First-principles data

AlLiBa2O4 in P4/mmm by DFT-LDA => calculated minimum direct energy gap 1.932 eV
SnZrSr2O6 in P4/mmm by r²SCAN (remark: doubtful: it includes the strain energy of another functional's geometry) => E_f -3.05 eV/atom
Ni3PtGe4 in Pm, biaxial ε∥ = +1.5%, (001) plane by PET-OMat-S (machine-learned potential) => E_strained − E_unstrained 3.462 meV per atom, mean in-plane stress σ∥ (positive = tensile) 2.513 GPa
Al2InP3 in I-4m2 by GW (G₀W₀@PBEsol) => calculated E_gap 2.20 eV